Simulation summary

In$_{2}$S$_{3}$ analogue of monolayer α-In$_{2}$Se$_{3}$, uniform polarization reversal at fixed lattice, starting with the fourfold metal below and sixfold above, s is the path length over all atoms; r2SCAN+rVV10 (remark: not checked against measurements); height of the middle anion above the metals' mean at s = 2.93 Å: 0.01 Å; height of the middle anion above the metals' mean at s = 3.41 Å: -0.09 Å; height of the middle anion above the metals' mean at s = 3.79 Å: -0.17 Å; height of the middle anion above the metals' mean at s = 4.27 Å: -0.27 Å; height of the middle anion above the metals' mean at s = 4.64 Å: -0.32 Å; height of the middle anion above the metals' mean at s = 5.04 Å: -0.36 Å